1. CsSc₄Se₆ (P2/m): DFT (r2SCAN) surface energy of the lowest termination of the easiest face 0.18 J/m², work function of the lowest termination of the easiest face 0.89 eV
2. GaAl₄As₃P₂ (P2₁): hybrid DFT (HSE06) energy of formation -0.61 eV/atom
3. VPt₈ (I4/mmm), (1 1 0) face: DFT (r2SCAN) work function 5.44 eV
4. CsTh₂Te₃ (P3̄m1), (0001) face: DFT (r2SCAN) surface energy 0.33 J/m2